Simulation summary

triclinic Al1 Ga3 N2 Sb2 (No. 1) was studied in PBEsol, where its average DOS within approximately ±0.4 eV of the Fermi level equals 0.195 states/eV per atom. rhombohedral Ir1 Rh1 (No. 166) was studied in HISS, where its average DOS within approximately ±0.4 eV of the Fermi level equals 0.714 states/eV per atom. Within PBEsol, hexagonal Mo1 N6 Ta5 (No. 174) is found to have an average DOS within approximately ±0.4 eV of the Fermi level of 0.307 states/eV per atom, a polycrystalline shear modulus in the Voigt-Reuss-Hill approximation of 165.7 GPa, a Young's modulus (Voigt–Reuss–Hill average) of 424.9 GPa, a C11 of 511.9 GPa, a C12 of 247.4 GPa and a C13 of 187.1 GPa. Ti2RhPtGa2 (P-6m2) was studied in LAK, where its average DOS within approximately ±0.4 eV of the Fermi level equals 0.590 states/eV per atom. Within HSEsol, neutral antisite Sb on the Zr sublattice (SbZr) (11-fold site) in trigonal Sb2 Si1 Zr6 (No. 157) (27-atom host supercell) (remark: doubtful: the average over energy may be far from the value at the Fermi level itself, and can even change the other way) is found to have an average DOS within approximately ±0.4 eV of the Fermi level of 0.381 states/eV per atom. Within r2SCAN+rVV10, a Cl-for-O substitution (ClO) in orthorhombic La5 O1 Sn3 (No. 69) (substitution level 1/4) is found to have an average DOS within approximately ±0.4 eV of the Fermi level of 0.819 states/eV per atom. A Bi-for-Te substitution (BiTe) (site 1 of 4) in monoclinic Pd3 S1 Se1 Te4 (No. 8) (substitution level 1/12) was studied in vdW-DF2, where its average DOS within approximately ±0.4 eV of the Fermi level equals 0.565 states/eV per atom. tetragonal Ni1 Pt1 W6 (No. 123) was studied in PBEsol, where its average DOS within approximately ±0.4 eV of the Fermi level equals 0.795 states/eV per atom. cubic Pd1 Ru1 V6 (No. 200) was studied in r2SCAN+SOC, where its average DOS within approximately ±0.4 eV of the Fermi level equals 0.887 states/eV per atom. rhombohedral Co3 Ni1 O8 (No. 166) was studied in r2SCAN+rVV10 (remark: doubtful: the cell's symmetry or starting geometry may have kept it from a lower structure), where its average DOS within approximately ±0.4 eV of the Fermi level equals 0.551 states/eV per atom, its spin polarization ratio near the Fermi energy equals -78.99 % and its maximum spin magnetic moment on a single atom equals 0.731 μB. Neutral antisite Pd on the In sublattice (PdIn) (site 2 of 2) in tetragonal In3 Mg12 Pd1 (No. 123) (32-atom host supercell) was studied in PBEsol, where its average DOS within approximately ±0.4 eV of the Fermi level equals 0.414 states/eV per atom. Sb substituting for Pd (4-fold site) in Pd2Si (P31m) (1 in 18) was studied in PBEsol, where its average DOS within approximately ±0.4 eV of the Fermi level equals 0.255 states/eV per atom. Within r2SCAN+rVV10, Cr substituting for Nb (site 1 of 2) in ZrNb2MoS8 (P3m1) (1 in 6) (remark: doubtful: the cells may be in different spin or electronic states, so their differences needn't come from the stated change) is found to have an average DOS within approximately ±0.4 eV of the Fermi level of 0.284 states/eV per atom, a total spin magnetic moment of the cell of 4.556 μB and a maximum spin magnetic moment on a single atom of 2.517 μB. Within HSE06, a neutral Al vacancy (12-fold site) in TaNbCo3Al3 (P4mm) (32-atom cell) is found to have an average DOS within approximately ±0.4 eV of the Fermi level of 0.417 states/eV per atom, a spin polarization ratio near the Fermi energy of -2.86 %, a total spin magnetic moment of the cell of 18.76 μB and a maximum spin magnetic moment on a single atom of 1.960 μB. Cd substituting for Ga (8-fold site) in Sr2Pt4PdGa3 (P-4m2) (1 in 12) was studied in r2SCAN+SOC, where its average DOS within approximately ±0.4 eV of the Fermi level equals 0.387 states/eV per atom. hexagonal Cu3 Mg1 Zn2 (No. 194) was studied in HSE03, where its average DOS within approximately ±0.4 eV of the Fermi level equals 0.211 states/eV per atom. Within r2SCAN+SOC, a neutral Mo-on-Nb antisite in NbWMo6 (P4/mmm) (32-atom cell) is found to have an average DOS within approximately ±0.4 eV of the Fermi level of 0.498 states/eV per atom. Fe5Al8 (I-43m) was studied in SOGGA11, where its average DOS within approximately ±0.4 eV of the Fermi level equals 0.619 states/eV per atom, its spin polarization ratio near the Fermi energy equals -49.10 % and its maximum spin magnetic moment on a single atom equals 1.721 μB. Within r2SCAN+rVV10, a neutral B monovacancy (VB) (site 3 of 8) in monoclinic B8 Co7 Ni1 (No. 6) (32-atom host supercell) (remark: doubtful: the average over energy may be far from the value at the Fermi level itself, and can even change the other way) is found to have an average DOS within approximately ±0.4 eV of the Fermi level of 0.530 states/eV per atom. Within PBEsol, a neutral N monovacancy (VN) (next to 1 Al and 3 Ga) in trigonal Al2 Ga1 N2 P1 (No. 156) (24-atom host supercell) is found to have an average DOS within approximately ±0.4 eV of the Fermi level of 0.185 states/eV per atom. Within MVS, monoclinic La6 P1 S5 (No. 12) is found to have an average DOS within approximately ±0.4 eV of the Fermi level of 0.469 states/eV per atom. Within HSE06+D3(BJ), an As-for-Te substitution (AsTe) (site 1 of 2) in trigonal Hf4 Se8 Sn1 Te2 (No. 156) (substitution level 1/6) is found to have an average DOS within approximately ±0.4 eV of the Fermi level of 0.081 states/eV per atom. Within r2SCAN, a vanadium-for-Nb substitution (12-fold site) in tetragonal Be2 Nb3 (No. 127) (substitution level 1/18) is found to have an average DOS within approximately ±0.4 eV of the Fermi level of 0.913 states/eV per atom. Within HSE06, As substituting for Si in Hf2PdSi2 (Immm) (1 in 16) is found to have an average DOS within approximately ±0.4 eV of the Fermi level of 0.390 states/eV per atom. An Al-for-Ir substitution (AlIr) in orthorhombic Ir1 Mo1 O5 (No. 38) (substitution level 1/4) was studied in r2SCAN (remark: doubtful), where its average DOS within approximately ±0.4 eV of the Fermi level equals 0.306 states/eV per atom. A Sb-for-Sn substitution (SbSn) (4-fold site) in monoclinic Ir2 Mg1 Sn2 (No. 13) (substitution level 1/12) was studied in r2SCAN+SOC, where its average DOS within approximately ±0.4 eV of the Fermi level equals 0.386 states/eV per atom. Within LDA, MgRuGa2 (P21/c) is found to have an average DOS within approximately ±0.4 eV of the Fermi level of 0.417 states/eV per atom. Within OFR2, a neutral Ir monovacancy (VIr) in trigonal Ga6 Ir2 Rh1 (No. 164) (36-atom host supercell) is found to have an average DOS within approximately ±0.4 eV of the Fermi level of 0.429 states/eV per atom. Sn substituting for Ta in TaW2Mo3 (P4/mmm) (1 in 4) was studied in r2SCAN+SOC, where its average DOS within approximately ±0.4 eV of the Fermi level equals 0.507 states/eV per atom. Within r2SCAN, In substituting for Si in W4C3Si (P63/mmc) (25% In) is found to have an average DOS within approximately ±0.4 eV of the Fermi level of 0.469 states/eV per atom. Within PBEsol, triclinic Cu3 Ir2 Pt2 (No. 2) is found to have an average DOS within approximately ±0.4 eV of the Fermi level of 0.890 states/eV per atom. A neutral Ti monovacancy (VTi) in a sheet of C1 F2 Ti2 (45-atom host supercell) was studied in HSE06, where its average DOS within approximately ±0.4 eV of the Fermi level equals 0.218 states/eV per atom.